Simulation summary

At the r2SCAN+rVV10 with independent particles and HSE06's gap, at long wavelengths level, Li$_2$Sr$_4$Ca$_7$Si$_4$S$_{14}$ (space group P$\bar{3}$m1, No. 164) shows an IPA birefringence Δn(0) in the static limit of 0.048 and a static refractive index in the independent-particle approximation of 2.30.
According to r2SCAN+rVV10 with independent particles and HSE06's gap, at long wavelengths, Cd9Ga4Te11 (space group Pmm2) has an IPA birefringence Δn(0) in the static limit of 0.170 and a static refractive index in the independent-particle approximation of 2.99.
At the r2SCAN+rVV10 with independent particles and HSE06's gap, at long wavelengths level, LiCuB3N3I2 (space group P2) shows an IPA birefringence Δn(0) in the static limit of 0.118 and a static refractive index in the independent-particle approximation of 1.95.
According to r2SCAN+rVV10 with independent particles and HSE06's gap, at long wavelengths, InAlTe$_2$IBr (space group P3m1, No. 156) has an IPA birefringence Δn(0) in the static limit of 0.025 and a static refractive index in the independent-particle approximation of 2.38.
According to r2SCAN+rVV10 with independent particles and HSE06's gap, at long wavelengths, Ga$_6$Sn$_2$GeSe$_9$ (space group P31m, No. 157) has an IPA birefringence Δn(0) in the static limit of 0.096 and a static refractive index in the independent-particle approximation of 2.77.
At the r2SCAN with independent particles and HSE06's gap, at long wavelengths level, Cu6Ge2HI6Br (space group P3m1) shows an IPA birefringence Δn(0) in the static limit of 0.082 and a static refractive index in the independent-particle approximation of 2.51.
At the r2SCAN+U with independent particles and r2SCAN+U's gap, at long wavelengths level, LiYVWO$_6$ (space group R3, No. 146) shows an IPA birefringence Δn(0) in the static limit of 0.063 and a static refractive index in the independent-particle approximation of 2.87.
At the r2SCAN+rVV10 with independent particles and HSE06's gap, at long wavelengths level, SrSc2S4 (space group Pnma) shows an IPA birefringence Δn(0) in the static limit of 0.072 and a static refractive index in the independent-particle approximation of 2.51.
According to r2SCAN+rVV10 with independent particles and HSE06's gap, at long wavelengths, Li$_2$BaSnS$_4$ (space group I$\bar{4}$2m, No. 121) has an IPA birefringence Δn(0) in the static limit of 0.016 and a static refractive index in the independent-particle approximation of 2.17.
According to r2SCAN with independent particles and HSE06's gap, at long wavelengths, NaInBr$_2$ (space group I4$_1$/amd, No. 141) has an IPA birefringence Δn(0) in the static limit of 0.220 and a static refractive index in the independent-particle approximation of 2.18.
At the r2SCAN+rVV10 with independent particles and HSE06's gap, at long wavelengths level, InTeBr (space group P3m1, No. 156) shows an IPA birefringence Δn(0) in the static limit of 0.105 and a static refractive index in the independent-particle approximation of 2.41.
At the r2SCAN with independent particles and HSE06's gap, at long wavelengths level, LuBi$_3$O$_6$ (space group Ia$\bar{3}$, No. 206) shows an IPA birefringence Δn(0) in the static limit of 0.000 and a static refractive index in the independent-particle approximation of 2.37.